DFT results

WMo2Ge4Si2 [Fmm2] / MACE-MPA-0 (machine-learned potential) / ΔH$_f$ -0.18 eV/atom
Cr$_2$GaSe$_8$V$_2$ [Imm2] / CHGNet 0.3.0 (machine-learned potential) / volume 21.5 A^3/atom
Cu$_2$Sb$_2$SnSr [P$\bar{3}$m1], antimony-site tellurium (Te$_\text{Sb}$), 1/8 substitution / DFT-PBEsol / mean density of states in a window of roughly ±0.4 eV centred on E$_F$ 0.221 states/eV per atom
Pb4SnSe2Te3 [Cm], (010) surface, 8.9 Å film / DFT-HSE06 / specific surface energy 0.21 J/m^2
AlNiPdTi [F$\bar{4}$3m] / EAM (force field) / softest optical mode frequency at q = 0 (negative if unstable) 139.4 cm-1
HoH3O3 [P63/m] / DFT-PBEsol / largest local magnetic moment (spin contribution) 3.902 Bohr magnetons
O$_4$Sc$_4$Se$_4$Ti [C2/m], (0 0 1) facet, 16.2 Å thin film / HSEsol / mean density of states in a window of roughly ±0.2 eV centred on E$_F$ 0.081 states/eV per atom
ordered Hf$_{0.25}$Ti$_{1.75}$N [Imm2], (0 1 0) facet, 3.5 Å thin film / DFT-r2SCAN / specific surface energy 2.46 J/m^2
CSi$_8$Sn [Cm] / DFT-r2SCAN / mass per unit volume 3.126 g/cm^3 / mean nearest-neighbour (NN) spacing 2.205 Å / cell parameter a 19.77 Å / b-axis length 3.741 Å / unit-cell parameter c 5.296 Å / β angle of the conventional unit cell 105.4 degrees
Co$_3$Mn$_2$Pt$_3$ReV$_3$ [P$\bar{1}$] / DFT-r2SCAN (remark: doubtful) / mean density of states in a window of roughly ±0.4 eV centred on E$_F$ 0.706 states/eV per atom / spin polarization near E$_F$ -37.90 % / shear modulus (VRH average) 106.8 GPa / VRH-averaged elastic modulus E 268.1 GPa / largest local magnetic moment (spin contribution) 3.554 Bohr magnetons / mixing energy relative to VMnCoPt and VReCoPt in the Pmmm structure 1.556 meV/atom
AgGa$_2$Sc$_2$ [P4/mbm], (1 0 0) facet, 10.1 Å thin film / DFT-HSE06 / calculated bandgap 0.00 eV
Ga$_8$Sr$_3$ [C2/m], gallium-site cadmium (Cd$_\text{Ga}$) (site 2 of 4), 1/24 substitution / DFT-HSE06 / substitution energy E$_{sub}$ 0.63 eV